MnTiF6 in P-1, -3% biaxial strain in the (010) plane by r2SCAN → average volume per atom 12.8 Å³ per atom
hexagonal S2 Zr1 in No. 186, -1% biaxial strain in the (0001) plane by MACE-MPA-0+D3(BJ) (machine-learned potential) → average volume per atom 22.1 Å³ per atom
orthorhombic ordered In$_{0.25}$Ga$_{0.75}$As$_{0.5}$P$_{0.5}$ in No. 25 by PET-OMat-S (machine-learned potential) → average volume per atom 23.6 Å³ per atom
Ga2Al2B3P7 in R3m by MACE-MPA-0 (machine-learned potential) → stiffness matrix element C44 41.77 GPa, Poisson's ratio ν$_{H}$ in the Hill approximation 0.302, estimated Vickers hardness (empirical correlation) 6.880 GPa, polycrystalline longitudinal sound velocity 7.129 km/s, isotropic aggregate V$_{S}$ 3.796 km/s, Debye characteristic temperature from elastic data 494.9 K
rhombohedral Co1 Ge2 Ni1 Si2 in No. 160, +3% biaxial strain in the (0001) plane, other dimensions held by vdW-DF2 → computed E$_{g}$ 0.00 eV
monoclinic Au2 Se2 Sr1 in No. 15 by LDA → computed E$_{g}$ 0.39 eV
orthorhombic Cu1 W1 in No. 51, on the lattice of WIr by WC → density of states within about 0.2 eV of the Fermi energy 0.664 states/eV per atom, Fermi-surface average of v$_{F}$ 4.371 10⁵ m/s
Cs3Au2Cl3IBr in I-4m2 by PET-MAD-S 1.6 (machine-learned potential) (remark: without LO-TO splitting) → highest phonon wavenumber at q = 0 (without LO–TO splitting) 212 cm⁻¹
trigonal Ge4 Ni7 Pd1 in No. 164 by HISS → density of states within about 0.4 eV of the Fermi energy 0.339 states/eV per atom
orthorhombic Mn3 Ru1 Ti4 in No. 47 by r2SCAN (remark: doubtful) → density of states within about 0.2 eV of the Fermi energy 0.720 states/eV per atom, spin polarization around the Fermi energy -65.03 %, maximum local spin moment 2.479 Bohr magnetons
monoclinic Be2 Cd3 S1 Te4 in No. 8, +1.5% shear strain between [010] and [100] by WC → computed E$_{g}$ 1.05 eV
monoclinic Au2 Ba2 Zn1 in No. 12, +1.6% biaxial strain in the (001) plane by HSE06 → computed E$_{g}$ 0.00 eV
Cs2YScSe4 in P-3m1 by SevenNet-l3i5 (machine-learned potential) → stiffness matrix element C44 16.39 GPa, Poisson's ratio ν$_{H}$ in the Hill approximation 0.278, polycrystalline longitudinal sound velocity 3.483 km/s, isotropic aggregate V$_{S}$ 1.933 km/s, Debye characteristic temperature from elastic data 202.9 K
monoclinic Cs1 H2 O8 P2 Sc1 in No. 14, +4.5% uniaxial strain along [100], other dimensions held by r2SCAN → low-frequency dielectric constant 8.9
trigonal S5 Sn1 Te1 V2 in No. 156 by PBEsol+DMFT → maximum PM-phase persistent d-shell moment 0.648 Bohr magnetons, maximum instantaneous local moment of a d shell 1.911 Bohr magnetons, quasiparticle mass renormalization 1.622
monoclinic ordered Sr$_{0.5}$Ca$_{0.5}$Bi$_{2}$O$_{4}$ in No. 8 by MACE-MPA-0+D3(BJ) (machine-learned potential) → formation energy from the elements -1.93 eV/atom